DFT results

Ga2GeS4 in Cccm | r2SCAN | number of 3p electrons per sulfur atom in filled states 4.6 | sulfur 3p band centre (filled states only, valence band top at zero) -2.27 eV